DFT results

1. TaSiC₂ (space group Pmm2): DFT-PBEsol mean density of states in a window of roughly ±0.2 eV centred on E_F 0.341 states/eV per atom, average Fermi velocity 3.936 10⁵ m/s